crystal, symmetry, functional, bulk modulus B [GPa]
Ba₄PtGa₃, #25, r²SCAN, 28
Zr2N2Te, Immm, r²SCAN, 117
Y₄MgRh, #216, r²SCAN, 55
HfRhPdAu, #47, r²SCAN, 206
Rb3PdF5, P4/mbm, r²SCAN, 28
Mg₂Pd₉Ag, #123, r²SCAN, 149
Hf₂GaC, #160, r²SCAN, 146
Sr12MgAg6, Im-3, r²SCAN, 19
Ag₂PdF₄, #139, r²SCAN, 48
ScNi₅P, #123, r²SCAN, 179
Sc₂Co₅SnB₂, #127, r²SCAN, 178
IrCu₄Zn₅, #123, r²SCAN, 149